KAuCdS2 (space group P2/c, no. 13), uniaxial strain ∥ [100]: -0.5% | r²SCAN | mean atomic volume: 26.1 Å3/atom
Cd2Be3S5 (space group I-4m2, no. 119) | MACE-MPA-0 (machine-learned potential) | elastic modulus C44: 36.09 GPa | ν (Hill average): 0.298 | polycrystalline longitudinal elastic wave velocity v_l: 5.478 km s⁻¹ | speed of sound (shear waves, polycrystal): 2.936 km s⁻¹ | Debye temperature derived from elastic moduli: 369.9 K
Au3SbO4 (space group P-43n, no. 218) | MACE-MPA-0 (machine-learned potential) | heat of formation: -0.29 eV per atom
KGdTe2 (space group R-3m, no. 166), uniaxial strain ∥ [1-100]: +1% | HSE | magnetization M: 1.75 μB/atom